[DD-PBE0 on HSE06 geometries] baddeleyite (ZrO2), F atom occupying an O lattice site paired with a Mg atom occupying a Zr lattice site, charge 0, spin 1/2, on the O site with 3 Zr at a mean 2.09 Å, about C1 symmetry, nucleus: Zr with 7 O at 2.05 to 2.25 Å, 2.25 Å from the atom with the most spin (remark: this charge is never the stable one; the isotropic part is numerically unsure by about 3 MHz; the isotropic part lacks core polarization): a_iso(⁹¹Zr) = 9.53 MHz
[HSE06] HfZrO4 (space group #7), N atom occupying an O lattice site paired with a Ta atom occupying a Hf lattice site, polar orthorhombic phase, Hf and Zr in alternate (001) planes, charge -1, spin 1/2, on the O site with 2 Hf and 2 Zr at a mean 2.19 Å, about C1 symmetry, nucleus: Zr with 6 O at 2.07 to 2.28 Å and 1 N at 2.09 Å, 3.42 Å from the atom with the most spin (remark: hardly checked against measurements for such a metal; the isotropic part is numerically unsure by about 3 MHz; the isotropic part lacks core polarization): a_iso(⁹¹Zr) = -7.88 MHz